{"compound": "4H-SiC/a-MgZrO3 interface", "method": "dielectric-dependent PBE0", "remark": "a learned potential made the glass", "computed band gap of the dielectric [eV]": 5.96}
{"compound": "interface of InxGa1−xAs (x = 0.4375) with AlxGa1−xAs (x = 0.5), (110) orientation, at the in-plane lattice constant of GaAs", "method": "HSE06 with spin–orbit coupling", "conduction band offset Ec(Al0.5Ga0.5As) − Ec(In0.4375Ga0.5625As) [eV]": 0.642, "valence band offset Ev(In0.4375Ga0.5625As) − Ev(Al0.5Ga0.5As) [eV]": 0.496, "computed band gap Eg of In0.4375Ga0.5625As [eV]": 0.804, "computed band gap Eg of Al0.5Ga0.5As [eV]": 1.94}
{"compound": "RuO2 (110)/NdMg2 (100) interface", "method": "r2SCAN+rVV10", "ideal work of separation [J m-2]": 6.37, "minimum distance across the interface d_min [Å]": 1.93, "contact potential difference Φ(RuO2) − Φ(NdMg2) [eV]": 1.96}
{"compound": "intermetallic CoNi", "space_group": "Pbcm, No. 57", "experimental value": "Co0.5Ni0.5 (alloy, Fm-3m): saturation moment per atom = 1.14 μB", "method": "r²SCAN", "net spin moment [μB per atom]": 1.28}
{"compound": "Ba3TiO4(O2)", "space_group": "R3c", "method": "r²SCAN", "net spin moment [μB per atom]": 0.00}
{"compound": "CdSe (000-1) covered by Y3Si5", "method": "r2SCAN with HSE06 band edges", "remark": "this method failed a lab check: a barrier's change between two contacts on one III–V crystal; this method failed a lab check: a barrier's change between two nitrides or other such compounds on Si or Ge", "Schottky barrier height for electrons [eV]": -0.459, "Schottky barrier height for holes [eV]": 1.87}
{"compound": "Ru (0001)/rhombohedral Al2O3 (0001) interface", "method": "r2SCAN+rVV10", "remark": "this method failed a lab check: work of separation", "ideal work of separation [J m-2]": 2.11}
{"compound": "Pnma SrY2O4(001) on Fm-3m RbH(110)", "method": "r2SCAN+rVV10 with HSE06 band edges", "valence band offset Ev(SrY2O4) − Ev(RbH) [eV]": -1.41, "conduction band offset Ec(SrY2O4) − Ec(RbH) [eV]": -0.00829}
{"compound": "Ni (001) bonded to KTaO3 (110) (cubic perovskite type)", "method": "r2SCAN+rVV10", "remark": "this method failed a lab check: a work of adhesion's change between two substrates", "ideal work of separation [J m-2]": 1.36, "interfacial work of adhesion (bounded above by 2γ of the metal) [J m-2]": 1.36, "θc [°]": 122}
{"compound": "KCl (110)/AcOCl (001) interface, fit 2", "method": "r2SCAN+rVV10 with HSE06 band edges", "valence band offset Ev(KCl) − Ev(AcOCl) [eV]": -0.636, "conduction band offset Ec(KCl) − Ec(AcOCl) [eV]": 0.267}
{"compound": "K2O (111)/InS (010) interface", "method": "r2SCAN+rVV10", "ideal work of separation [J m-2]": 0.425, "minimum distance across the interface d_min [Å]": 3.19, "dipole-induced potential shift at the interface [eV]": -2.91}
{"compound": "TiC (100)/FeSi (100) interface", "method": "r2SCAN+rVV10", "remark": "this method failed a lab check: work of separation", "ideal work of separation [J m-2]": 3.91}
{"compound": "Fm-3m KF(100) on P42/nmc HfO2(001), fit 3", "method": "r2SCAN+rVV10", "ideal work of separation [J m-2]": 0.529, "minimum distance across the interface d_min [Å]": 2.05, "dipole-induced potential shift at the interface [eV]": -1.56}
{"compound": "interface of SrxPb1−xTiO3 (x = 0.5) with Sr0.5Pb0.5Sn0.5Ti0.5O3, (001) orientation, at the in-plane lattice constant of Sr0.5Pb0.5Sn0.5Ti0.5O3", "method": "a dielectric-dependent hybrid with spin–orbit coupling", "remark": "this method failed a lab check: barrier for electrons", "conduction band offset Ec(Sr0.5Pb0.5Sn0.5Ti0.5O3) − Ec(Sr0.5Pb0.5TiO3) [eV]": 0.935}
{"compound": "iron cobalt silicide (FeCo3Si8)", "space_group": "Pm-3m, No. 221", "method": "r²SCAN", "net spin moment [μB per atom]": 0.00}
{"compound": "AlN (10-10) with a hexagonal Co (10-11) overlayer", "method": "r2SCAN+rVV10 with HSE06 band edges", "remark": "this method failed a lab check: a barrier's change between two metals on one substrate", "Schottky barrier height for electrons [eV]": 2.74, "Schottky barrier height for holes [eV]": 2.90}
{"compound": "Bi on Ga2AsSb(110)", "method": "r2SCAN with HSE06 band edges", "remark": "this method failed a lab check: a barrier's change between two contacts on one III–V crystal; this method failed a lab check: a barrier's change between two nitrides or other such compounds on Si or Ge", "Schottky barrier height for electrons [eV]": 0.303, "Schottky barrier height for holes [eV]": 0.109}
{"compound": "interface of GaN with AlxGa1−xN (x = 0.75), (0001) orientation, at the in-plane lattice constant of GaN", "method": "HSE06 with spin–orbit coupling", "remark": "this method failed a lab check: barrier for holes", "valence band offset Ev(GaN) − Ev(Al0.75Ga0.25N) [eV]": 0.426}
{"compound": "CdBr2 (0001) [4H polytype]/Sr2PdO3 (001) interface", "method": "r2SCAN+rVV10", "ideal work of separation [J m-2]": 0.314, "minimum distance across the interface d_min [Å]": 3.37, "dipole-induced potential shift at the interface [eV]": 1.03}
{"compound": "NaBr (100)/Mg3NF3 (100) interface", "method": "r2SCAN+rVV10", "ideal work of separation [J m-2]": 0.754, "minimum distance across the interface d_min [Å]": 2.60, "dipole-induced potential shift at the interface [eV]": 1.12}
{"compound": "Mg (0001)/A15 W (111) interface", "method": "r2SCAN+rVV10", "ideal work of separation [J m-2]": 2.99, "minimum distance across the interface d_min [Å]": 2.67, "contact potential difference Φ(Mg) − Φ(W) [eV]": -0.633}
{"compound": "NaCl (100)/Li3NbO4 (100) interface", "method": "r2SCAN+rVV10", "ideal work of separation [J m-2]": 0.356, "minimum distance across the interface d_min [Å]": 2.53, "dipole-induced potential shift at the interface [eV]": 0.316}
{"compound": "BP (001) covered by Ba", "method": "r²SCAN", "interfacial energy [J m-2]": -1.32}
{"compound": "Fm-3m CaF2(111) on F-43m GaP(111)A, fit 3", "method": "r2SCAN+rVV10 with HSE06 band edges", "valence band offset Ev(CaF2) − Ev(GaP) [eV]": -5.69, "conduction band offset Ec(CaF2) − Ec(GaP) [eV]": 1.59}